Computed values

When cubic cerium boride CeB<sub>6</sub> (space group Pm-3m) (without spin polarization) is calculated with GGA-PBE, the formation energy from the elements is -0.51 eV per atom. In the lab, CeB6 (Pm-3m) shows a formation enthalpy of -351.46 kJ/mol, or -0.52038 eV/atom (298 K).
When V3Mn3BeSi2 (space group P-62m) is calculated with r2SCAN meta-GGA, the formation energy from the elements is -0.36 eV per atom.
When Y-type hexaferrite BaCoFe<sub>6</sub>O<sub>11</sub> is calculated with r²SCAN+U, the formation energy from the elements is -1.81 eV per atom.
We ran r²SCAN+rVV10 on K2Pb2TeSe2 (space group I212121) and found that its formation energy from the elements is -0.86 eV per atom.
We ran r²SCAN+rVV10 on O3-type NaCrS<sub>2</sub> and found that its formation energy from the elements is -1.28 eV per atom.
When hexagonal thallium tantalum selenide TlTaSe<sub>3</sub> (space group P6<sub>3</sub>mc) is calculated with r²SCAN+rVV10, the formation energy from the elements is -0.71 eV per atom.
When triclinic manganese vanadium oxide MnV<sub>2</sub>O<sub>5</sub> (space group P-1) is calculated with r²SCAN+U, the formation energy from the elements is -2.36 eV per atom.
We ran r²SCAN+U+rVV10 on monoclinic zinc cobalt manganese oxide ZnCo<sub>2</sub>MnO<sub>4</sub> (space group Pm) and found that its formation energy from the elements is -1.50 eV per atom.
When orthorhombic LiHS (space group Ama2) is calculated with HSE06 hybrid DFT, the formation energy from the elements is -0.85 eV per atom. Measurements on LiHS (phase not stated) find a formation enthalpy of -254.4 kJ/mol.
We ran GGA-PBE on hexagonal beryllium oxide BeO (space group P6<sub>3</sub>/mmc) and found that its formation energy from the elements is -2.63 eV per atom. Experiment gives BeO (bromellite, P63mc) a formation enthalpy of -145.7 kcal/mol.
When Ba2Si5N8 (space group R3m) is calculated with r2SCAN meta-GGA, the formation energy from the elements is -1.31 eV per atom.
When triclinic PdTeS (space group P-1) is calculated with r²SCAN+rVV10, the formation energy from the elements is -0.25 eV per atom.
We ran r2SCAN meta-GGA on monoclinic sodium zinc zirconium fluoride NaZnZr<sub>2</sub>F<sub>11</sub> (space group C2/m) and found that its formation energy from the elements is -3.64 eV per atom.
When rhombohedral intermetallic Cs<sub>2</sub>KAu<sub>3</sub>Bi<sub>2</sub> (space group R-3m) is calculated with r²SCAN+rVV10, the formation energy from the elements is -0.43 eV per atom.
We ran r2SCAN meta-GGA on orthorhombic potassium nickel cobalt selenide KNiCoSe<sub>3</sub> (space group C222<sub>1</sub>) and found that its formation energy from the elements is -0.56 eV per atom.
We ran rev-vdW-DF2 on monoclinic Hg<sub>3</sub>TeI (space group C2/m) and found that its formation energy from the elements is -0.10 eV per atom.